{"compound": "iridium monosilicide", "space_group": "Pnma, No. 62", "system": "Mo solute, rich limits set by the pure elements or spontaneous vacancies, ignoring other compounds", "method": "optB86b-vdW on r2SCAN geometries", "remark": "the same calculation in r2SCAN missed its lab check; this route is in doubt", "equilibrium activation energy for diffusion by the Ir vacancy mechanism, relative to its most stable site (Ir-rich limit) [eV]": 4.50, "equilibrium Ea for Ir-vacancy-assisted diffusion from the ground-state site, Si-rich [eV]": 2.95}